The reaction O-H* + Hf(NMe2)4 → O-Hf(NMe2)3* + HNMe2 (Hf(NMe2)4 = tetrakis(dimethylamido)hafnium) at a full inhibitor layer of 1,3-diisopropylimidazol-2-ylidene (bound by IiPr + H* → C9H17N2*; 0.7 per nm²) on amorphous SiO2 surface bearing 4.1 OH groups per nm² (1.45 nm² slab cell, gas phase at 10 Pa) was studied in transition-state theory on ωB97M-V//r2SCAN+rVV10 (remark: not checked against measurements; from a constrained structure, not a true saddle; one patch of a glass that a learned potential made; the slab has a lower form; with estimated vibrations), where its log10 of the net rate per site in s⁻¹ at 150 °C, ignoring competing reactions equals 4.1, its log10 of the net rate per site in s⁻¹ at 250 °C, ignoring competing reactions equals 4.0 and its log10 of the net rate per site in s⁻¹ at 350 °C, ignoring competing reactions equals 3.1. A Cl atom (in BCl2; bonded to B; one of 2 alike) of reacted BCl3 (split into BCl2HO (with OH from the slab, with no bond to the surface) and Cl (on Si)) on Si(100)-(2×1), with one OH and one H on each dimer, and every OH on the same side of the row (coverage 0.85 per nm²) was studied in r2SCAN on r2SCAN+rVV10 geometries (remark: other products may be lower), where its ground-state QTAIM charge of Cl equals -0.72 e, its net Bader charge of the core-ionized chlorine atom, core-hole charge included equals 0.06 e and its number of electrons gained by the adsorbate on core-hole formation from Bader analysis, which overestimates the charge transfer equals 0.14. Within LAK on r2SCAN geometries, an O atom (bonded to 2 In and 2 Zn; 3.42 Å from the defect) at an O vacancy (charge +2; the missing O was bonded to 1 In and 3 Zn; nearest metals Zn at 2.0 Å, Zn at 2.0 Å, Zn at 2.3 Å, In at 2.7 Å and In at 3.3 Å) in amorphous ternary oxide containing indium and zinc in a mole ratio of 2 to 1 (remark: such values missed their lab check; a learned potential made the glass; the sign means little, as η is near 1) is found to have a C_Q (e²qQ/h) of ¹⁷O of 1.46 MHz. Ga5Ta6 in No. 194 (DFT-r2SCAN optimised crystal structure) was studied in r2SCAN, where its average Fermi velocity equals 3.66 ×10⁵ m/s. Within PBEsol on HSE06 geometries, interstitial H in 3C-SiC in F-43m (3C polytype, charge 0, spin 1/2, about Cs symmetry, nucleus: Si with 4 C at 1.87 to 1.90 Å, 2.71 Å from the atom with the most spin, mean of 3 alike) (remark: this charge is never the stable one; the cell is far too small for this state) is found to have a Voronoi atomic spin population ρ of 0.018 electrons. Within DD-r2SCAN, the rhodium interstitial (Rh(i)) in alpha-alumina in No. 167 (M_tot = 2 μ_B at q = +1, M_tot = 1 μ_B at q = 0) (remark: such barriers missed their lab check, and real ones can be far lower) is found to have an electron capture barrier from Marcus theory (initial charge state +1) of 0.10 eV and a ΔEb for h⁺ capture (Marcus), initial charge state 0 of 2.49 eV. MoCl5 adsorbed on a full inhibitor layer of butylphosphonic acid (bound by BuPO3H2 + OH* → PC4H10O3* + H2O; 3.3 per nm²) on amorphous HfO2 surface bearing 6.7 OH groups per nm² (slab cell with a surface area of 1.19 nm²) was studied in transition-state theory on HSE06-D3(BJ)//r2SCAN+rVV10 (remark: not checked against measurements; one patch of a glass that a learned potential made; the adsorbed precursor has a lower state, perhaps behind a barrier; with estimated vibrations), where its log10 of the molecular desorption rate constant in s⁻¹ at 250 °C equals 11.1, its log10 of the molecular desorption rate constant in s⁻¹ at 400 °C equals 12.4 and its log10 of the molecular desorption rate constant in s⁻¹ at 550 °C equals 13.1. an antiparallel bilayer of PtSe2 on GaSe with its upper layer shifted 7/12 of the cell's long diagonal from AbbA AcB stacking (sites lettered from the bottom, anions in capitals, strained to a common lattice, AbbA BaC is at 1/3) was studied in r2SCAN+rVV10 (remark: not checked against measurements), where its ΔE_stack w.r.t. AbbA BaC equals 10.40 meV per unit cell, its spacing of the atomic planes bounding the van der Waals gap equals 3.238 Å and its electrostatic potential of the top vacuum region relative to the bottom one equals -166.2 mV. Within scalar-relativistic r2SCAN, an isolated neutral Si–Cr atom pair (lowest unrestricted SCF solution located) (remark: spin-contaminated, so the true ground state's may differ) is found to have a net number of unpaired electrons at 0.7 Å of 0.00, a net number of unpaired electrons at 0.8 Å of 0.00, a net number of unpaired electrons at 1.6 Å of 4, a net number of unpaired electrons at 1.8 Å of 4 and a net number of unpaired electrons at 2 Å of 4. Within ωB97X-D3(BJ), gaseous SnMe2(NMe2) (name: (dimethylamido)dimethyltin) is found to have a Sn(center)–C(ligand) distance of 2.158 Å, a distance between the tin and nitrogen atoms of 2.040 Å, an angle C-Sn-C of 109 deg and a bond angle ∠(C–Sn–N) of 103 deg. Within ωB97M-V without VV10//ωB97X-D3(BJ), gaseous InHI (name: hydridoiodoindium) (remark: not checked against measurements) is found to have an average static electronic dipole polarizability of 12.3 Å3. Within rev-vdW-DF2 on r2SCAN+rVV10 geometries, the reaction Si-O + NH3 → Si-NH2 + H-O of one molecule with one Si-O bond in Al2SiO5 (amorphous) (one site chosen for a low-lying TS, bond length 1.57 Å, attacked Si neighbors: 4 O, leaving O neighbors: 1 Si + 1 Al, Si–O–Al angle: 147°) (remark: the same calculation in r2SCAN+rVV10 missed its lab check on reaction energies; a learned potential made the glass; other bonds change too; the search is unsure in glasses with a metal; the attacked bond doesn't fully break) is found to have a reaction energy ΔE referenced to the isolated molecule and the bare glass, negative if favorable of 0.08 eV. Within ωB97M-V//r2SCAN+rVV10, the etch step *Ti + *OH + HF(g) + HF(g) → *Ti-F + HF(g) + H2O(g) (HF turning OH into H2O, with a second HF as the proton's relay) on hydroxylated anatase TiO2(001) bearing 4.7 terminal OH groups per nm² (A = 1.28 nm² per surface cell) (remark: not checked against measurements; other bonds change too) is found to have a transition-state energy relative to the adsorbed products of 0.44 eV and an overall energy barrier, desorption included (largest energy rise from any state to any later state) of 0.67 eV. A Ga atom (neighbours O at 1.80, 1.82 and 1.85 Å; H at 1.67 Å; nearest metal Ga at 2.83 Å; 1.67 Å from the defect) at an O vacancy holding one H (charge +1; as H on metal; the missing O was bonded to 2 Ga and 1 Zn; nearest metals Ga at 2.0 Å, Ga at 2.0 Å, Zn at 2.9 Å, Ga at 3.2 Å and Ga at 3.3 Å) in amorphous 1:3:2 indium-gallium-zinc oxide was studied in r2SCAN (remark: not checked against measurements; a learned potential made the glass; without the cell's charged background, about 0.2 eV higher per unit of positive charge; with the core hole its sign may differ), where its Ga 1s binding energy shift in the initial-state approximation, relative to the Ga mean in the pristine film equals 0.80 eV and its Ga 1s binding energy shift without final-state effects, relative to the same atom in the absence of the defect equals 0.76 eV. A full inhibitor layer of N,N-dimethylaniline (bound by PhNMe2 → C8H10N* + ½ H2) on bare ruthenium(0001) (supercell area 1.57 nm², surface density 1.9 molecules per nm²) was studied in RPBE//r2SCAN+rVV10 (remark: r2SCAN+rVV10 missed its lab check on layers' densities and losses), where its layer-averaged reaction energy per molecule equals 0.46 eV and its reaction energy for re-adsorption of the most weakly bound molecule equals 1.24 eV. Calcium on the zirconium site (Ca(Zr)) in monoclinic zirconia (charge -2, atom: O with 2 Zr at 1.97 to 2.06 Å and 1 Ca at 2.22 Å, 2.2 Å from the defect) was studied in r2SCAN ΔSCF (remark: such values missed their lab check), where its O 1s BE shift referenced to the same crystallographic site in the pristine host equals -0.87 eV, its O 1s BE shift referenced to the mean over O sites in the pristine host equals -1.09 eV, its initial-state contribution to the O 1s core-level shift relative to the same site in the perfect crystal equals -0.91 eV and its screening contribution to the O 1s binding-energy shift with respect to the corresponding site in the pristine crystal equals 0.04 eV.